Simulation summary

Crystal  Symmetry  System  Functional  Theoretical band gap [eV]
V2Pt (110)  I4/mmm  thickness t = 9.3 Å  GAM  0.00